Simulation summary

DFT (r2SCAN) gives the (100) surface plane of B2 ErAu (outermost layer a half-occupied layer of Au, subsurface Er) a scalar surface stress ½ Tr f (positive if tensile) of 0.4 N/m.
DFT (r2SCAN) gives a random alloy of Lu1.5Ho0.5Ge2O7 in #92 an E_f of -2.83 eV atom⁻¹.
DFT (r2SCAN) gives a random alloy of Gd1.167Y1.833GaO6 in Cmc21 an energy of mixing of 1.3 meV atom⁻¹, a regular-solution coefficient of the mixing energy of 0.019 eV per shared site, a density of 6.31 g/cm³ and a deviation from Vegard's law, (V − V_Vegard)/V_Vegard of 0.0 %.
hybrid DFT (HSE06) predicts that the Se–Se complex (Se_Si–Se_Si) in Si-I has an E(+2/+1) - E_VBM of 0.76 eV, an E_CBM - E(+2/+1) of 0.38 eV, an E(+1/0) - E_VBM of 1.00 eV and an E_CBM - E(+1/0) of 0.14 eV.
hybrid DFT (HSE06) gives the (010) surface plane of SrCa3IrO6 in #5 (outermost layer Ca2O2, subsurface Ca, from the bulk band edges) a CBM depth below vacuum of 2.76 eV.
hybrid DFT (HSE06) gives substitutional La on the Hg site (La_Hg) in MgHg3Te4 in #215 an E(+1/0) - E_VBM of 0.77 eV and an E_CBM - E(+1/0) of 0.00 eV.
DFT (r2SCAN) gives the (001) surface of Ca3Au in Pnma (ending in 2 Ca over Ca) a workfunction of 2.68 eV.
hybrid DFT (HSE06) predicts that a Hf-site vacancy (V_Hf) in perovskite SrHfS3 has an E(+4/+2) - E_VBM of 0.56 eV, an E_CBM - E(+4/+2) of 1.77 eV, an E(+2/0) - E_VBM of 0.85 eV, an E_CBM - E(+2/0) of 1.48 eV, an E(0/-4) - E_VBM of 1.36 eV and an E_CBM - E(0/-4) of 0.96 eV.